{"compound": "MgScCu₂", "space_group": "Fm3̄m", "method": "PET-OMAD-S (machine-learned potential)", "average volume per atom [A^3/atom]": 15.7}
{"compound": "MgCaPt2Al2", "space_group": "P-3m1", "method": "r2SCAN+rVV10", "average volume per atom [A^3/atom]": 18.8}
{"compound": "CsOsF₆", "space_group": "R3̄", "system": "-1.5% axial strain in the [11̄00] direction", "method": "PET-OMat-S (machine-learned potential)", "remark": "without LO-TO splitting", "highest optical phonon frequency at Γ [1/cm]": 629}
{"compound": "MgZn2SeTe2", "space_group": "Imm2", "method": "DD-RSH-CAM", "theoretical band gap Eg [eV]": 2.91}
{"compound": "TiWCoCu", "space_group": "Pmmm", "system": "-1% axial strain in the [001] direction", "method": "r²SCAN", "theoretical band gap Eg [eV]": 0.00}
{"compound": "SnSiO4", "space_group": "Cmmm", "system": "-4.5% biaxial strain in the (001) plane, other dimensions held", "method": "GGA-PBEsol", "theoretical band gap Eg [eV]": 3.36}
{"compound": "BaPbHgO₂Br₂", "space_group": "Cm", "method": "r²SCAN", "me* [m_e]": 0.80}
{"compound": "Mg₂SeTe", "space_group": "R3̄m", "system": "+1% axial strain in the [11̄00] direction", "method": "DD-RSH-CAM", "theoretical minimum direct energy gap [eV]": 2.067}
{"compound": "HfTiAl₂", "space_group": "P4/mmm", "method": "PET-MAD-S 1.6 (machine-learned potential)", "E_form [eV/atom]": -0.43}
{"compound": "AlBP₂", "space_group": "R3m", "system": "under an applied pressure of 8 GPa", "method": "GGA-PBEsol", "remark": "without LO-TO splitting", "highest optical phonon frequency at Γ [1/cm]": 741}
{"compound": "AgCuO₂", "space_group": "Pmmm", "method": "GGA-PBEsol", "electron-phonon mass enhancement parameter λ": 0.653, "mean free path le of conduction electrons at room temperature [nm]": 3.429}
{"compound": "TiPtNiAl", "space_group": "F4̄3m", "method": "LDA", "density of states within about 0.2 eV of the Fermi energy [states/eV per atom]": 0.861, "Fermi-surface average of vF [10⁵ m/s]": 2.905}
{"compound": "L12 TiPd₃", "system": "biaxial ε∥ = +2%, (001) plane", "method": "HSEsol", "lowest zone-centre optic mode frequency (negative when imaginary) [1/cm]": 113.0}
{"compound": "Ti2CN4", "space_group": "P-3m1", "system": "on the lattice of Hf2CN4", "method": "GGA-PBEsol", "lowest zone-centre optic mode frequency (negative when imaginary) [1/cm]": 41.89, "direction-averaged optical dielectric constant": 10.54, "direction-averaged n(0)": 3.246}
{"compound": "CsZnAs", "space_group": "P-6m2", "method": "rSCAN", "theoretical minimum direct energy gap [eV]": 0.791}
{"compound": "Nb₇Au", "space_group": "P4/mmm", "method": "GFN1-xTB (tight binding)", "lowest zone-centre optic mode frequency (negative when imaginary) [1/cm]": 49.44}